{"compound": "AlNi", "space_group": "C2/m", "method": "DFT-PBEsol", "density of states within about 0.4 eV of the Fermi level [states/eV per atom]": 0.444}
{"compound": "Hf2Zr2TiN5", "space_group": "C2/m", "system": "neutral Hf vacancy, 30-atom cell", "method": "DFT (r2SCAN)", "density of states within about 0.4 eV of the Fermi level [states/eV per atom]": 0.249}
{"compound": "FePtNi", "space_group": "P3m1", "system": "copper-for-platinum substitution, with 25% copper", "method": "DFT-PBEsol", "density of states within about 0.4 eV of the Fermi level [states/eV per atom]": 0.967, "spin polarisation near the Fermi level [%]": -47.30, "net spin moment of the cell [μB]": 13.93, "largest spin moment on one atom [μB]": 2.711}
{"compound": "ordered Ga2.5Al0.5N2P", "space_group": "P3m1", "system": "neutral gallium vacancy (site 2 of 5), calculated in a cell of 36 atoms", "method": "PW91", "remark": "doubtful", "density of states within about 0.4 eV of the Fermi level [states/eV per atom]": 0.183}
{"compound": "MgPd2PtN3F3", "space_group": "Pm", "method": "DFT-PBE", "density of states within about 0.4 eV of the Fermi level [states/eV per atom]": 0.361}
{"compound": "In2Al2N3P", "space_group": "Pmm2", "system": "germanium-for-nitrogen substitution (site 1 of 3), with 16.7% germanium", "method": "DFT (r2SCAN)", "density of states within about 0.4 eV of the Fermi level [states/eV per atom]": 0.251}
{"compound": "ordered Hf0.5Zr0.5As", "space_group": "P-6m2", "system": "antimony-for-arsenic substitution (next to 6 Zr), 1-in-16 replacement", "method": "DFT-PBE", "density of states within about 0.4 eV of the Fermi level [states/eV per atom]": 0.334}
{"compound": "ordered Sn0.5Ge0.25Si0.25", "space_group": "Pmm2", "method": "DFT (r2SCAN)", "density of states within about 0.4 eV of the Fermi level [states/eV per atom]": 0.065}